crystal & symmetry & system & functional & distance between the Si-O neighbours that the load stretches most (at 0% tensile strain) [Å] & distance between the Si-O neighbours that the load stretches most (at 1% tensile strain) [Å] & distance between the Si-O neighbours that the load stretches most (at 2.5% tensile strain) [Å] & distance between the Si-O neighbours that the load stretches most (at 5% tensile strain) [Å] & distance between the Si-O neighbours that the load stretches most (at 7.5% tensile strain) [Å] & distance between the Si-O neighbours that the load stretches most (at 10% tensile strain) [Å] \\
\hline
Si2N2O & Cmc21 & sinoite structure, axes c < b < a, in tension along [100], other stresses relaxed & r²SCAN & 1.625 & 1.630 & 1.638 & 1.653 & 1.669 & 1.687 \\